Calculated properties

* clinopyroxene zinc metasilicate (#15), at 600 K: r2SCAN meta-GGA lattice thermal conductivity κL 2.1 W/(m·K), lattice contribution to thermal conductivity in the isotopically pure limit 2.1 W/(m·K), lattice thermal conductivity including grain-boundary scattering (100 nm grains) 2.0 W/(m·K), phononic thermal diffusivity 0.64 mm²/s, constant-volume heat capacity 3.28 MJ/(m³ K), Cv-weighted anharmonic phonon linewidth as % of frequency 6.6
* ZnMnSeS (#160), at 300 K: r2SCAN meta-GGA lattice thermal conductivity κL 14 W/(m·K), lattice contribution to thermal conductivity in the isotopically pure limit 14 W/(m·K), lattice thermal conductivity including grain-boundary scattering (100 nm grains) 6.4 W/(m·K), phononic thermal diffusivity 7.9 mm²/s, constant-volume heat capacity 1.74 MJ/(m³ K), Cv-weighted anharmonic phonon linewidth as % of frequency 1.5
* LaScTeO6 (#163), at 600 K: r2SCAN meta-GGA lattice thermal conductivity κL 3.0 W/(m·K), lattice contribution to thermal conductivity in the isotopically pure limit 3.0 W/(m·K), lattice thermal conductivity including grain-boundary scattering (100 nm grains) 2.6 W/(m·K), phononic thermal diffusivity 1.1 mm²/s, constant-volume heat capacity 2.71 MJ/(m³ K), Cv-weighted anharmonic phonon linewidth as % of frequency 3.0
* α-samarium(III) sulfide, at 600 K: r2SCAN meta-GGA lattice thermal conductivity κL 1.4 W/(m·K), lattice contribution to thermal conductivity in the isotopically pure limit 1.4 W/(m·K), lattice thermal conductivity including grain-boundary scattering (100 nm grains) 1.2 W/(m·K), phononic thermal diffusivity 0.79 mm²/s, constant-volume heat capacity 1.77 MJ/(m³ K), Cv-weighted anharmonic phonon linewidth as % of frequency 4.5